Computed values

r²SCAN run on amorphous Ni50Zr50 with one Ni atom replaced by Mg, average over sites (remark: not checked against measurements; a learned potential made the glass; only 1 site gave a value; sites were chosen for an easy hop of the host's atom) finished: impurity–vacancy binding energy with a neighboring V_Ni (positive values mean attraction) = 0.26 eV, migration barrier into a neighboring Ni vacancy = 0.25 eV
PBEsol on r2SCAN geometries run on amorphous Ni55W45 with one Ni atom replaced by Zr, average over sites (remark: not checked against measurements; a learned potential made the glass; only 1 site gave a value; sites were chosen for an easy hop of the host's atom) finished: impurity–vacancy binding energy with a neighboring V_Ni (positive values mean attraction) = -0.70 eV